First-principles data

We ran r2SCAN+D4 on Bi2Te (P-3m1) and found that its formation energy is -0.1 eV/atom. When Pd2B (Pbcn) is calculated with r2SCAN meta-GGA, the energy above competing phases is 9 meV/atom and the states at Fermi level is 0.26 per eV per atom. We ran r2SCAN meta-GGA on B₄Be (I4/m, #87) and found that its ratio of the second-greatest to the greatest of the three principal plasma energies is 0.94, its share of sunlight that a flat surface absorbs is 11 %, its transmittance of daylight through a film 10 nm thick is 10 %, its plasmonic quality −ε1/ε2 at 350 nm is 1.44, its reflectance at 350 nm is 77 % and its contrast of the reflectance between polarisations at 350 nm is 9 points. We ran DD-RSH-CAM with spin-orbit coupling on GaAl2F7 (Pmc21) and found that its calculated excess of the least direct gap over the band gap by DD-RSH-CAM is 0.03 eV. When Mg₃N₂O₂V (R-3m, #166) is calculated with r2SCAN meta-GGA (remark: the magnetic order is undecided), the largest atomic moment is 0.86 μB, the magnetisation is 0.16 T, the size of the spin polarisation at Fermi level is 100 % and the lead of parallel spins over the best other order is 0.0 meV per magnetic atom. We ran r2SCAN+rVV10 on BiOTa₅ (P4/mmm, #123) and found that its bulk modulus is 172 GPa. When NiO₂ (C2/m, #12) is calculated with r2SCAN+U+rVV10, the shear modulus is 111 GPa and the Young's modulus is 283 GPa. When BeGa2O4 (Pnma) is calculated with HSEsol, the calculated band gap is 5.0 eV. We ran r2SCAN+U on O₁₁V₂W₂ (R-3m, #166) and found that its density is 5.02 g/cm³ and its energy above competing phases is 50 meV/atom. We ran r2SCAN meta-GGA on H₃NiSc (Cmcm, #63) and found that its formation energy is -0.5 eV/atom. When Bi₄CdS₇ (P-3m1, #164) is calculated with r2SCAN+rVV10, the formation energy is -0.5 eV/atom. We ran r2SCAN, from the optical spectrum on Hg2TeF5 (P41212) and found that its plasma energy of the free electrons is 3.25 eV.